At the DFT-PBEsol level, Cu8Ga (space group I4/mmm, No. 139) shows a formation energy per atom of -0.05 eV/atom.